Calculated properties

## bare buckled-dimer Si(100)-p(2×2) + Cl (5.1 nm⁻²), recoil ejection of Cl from the surface, outermost Cl atom with 1 Cl-Si bond to the surface, 5.105 eV recoil along the outward surface normal, 1.18 nm² cell, 0 K, single trajectory
r²SCAN molecular dynamics results
kinetic energy of the Cl along the normal (at 10.13 fs): 4.12 eV
kinetic energy of the Cl along the normal (at 22.49 fs): 2.74 eV
kinetic energy of the Cl along the normal (at 37.92 fs): 1.63 eV
kinetic energy of the Cl along the normal (at 58.24 fs): 0.88 eV
kinetic energy of the Cl along the normal (at 82.09 fs): 0.55 eV
kinetic energy of the Cl along the normal (at 113.89 fs): 0.39 eV